Calculated properties

* amorphous InGaZnO4 of low density (5.53 g/cm³), Ga atom (bonded to 5 O; 3.85 Å from the defect) at interstitial H (charge +1; as a hydroxyl; nearest metals Ga at 2.4 Å, In at 2.7 Å, Ga at 2.8 Å, Zn at 2.9 Å and In at 3.5 Å): DFT-r2SCAN (remark: such values missed their lab check; a learned potential made the glass) nuclear quadrupole coupling constant C_Q of ⁷¹Ga 8.9 MHz, quadrupolar asymmetry parameter η_Q 0.88